DFT results

- defect chalcopyrite CdGa2Se4: revTPSS hole eff. mass (directional harmonic avg.) 0.327 m₀
- SnZnO2 (P3m1): PBE (remark: doubtful) hole eff. mass (directional harmonic avg.) 0.745 m₀
- alpha-PbO (P4/nmm): vdW-DF-cx hole eff. mass (directional harmonic avg.) 2.968 m₀
- ZrGeO4 (P4/nbm): vdW-DF-cx (remark: doubtful) hole eff. mass (directional harmonic avg.) 2.496 m₀